DFT results

HfS₆Zr₂ [P-31m, trigonal]; rVV10; highest zone-centre vibration of the computed cell 314.8 cm⁻¹
Ba₂CaO₈Ta₂ [R-3m, rhombohedral]; DFT-PBEsol; highest zone-centre vibration of the computed cell 904.2 cm⁻¹